Simulation summary

crystal	symmetry	case	theory	result
orthorhombic BaSrZnP2 (barium strontium zinc phosphide)	Cmc21, #36	(010)-oriented surface, 8.3 Å thick	DFT-HSE06	ionization potential 2.50 eV
Ni2AuIn	P6mm	(10-10) surface, 10.2 Å film	PET-OMat-S (machine-learned potential)	surface energy σ 1.08 J/m²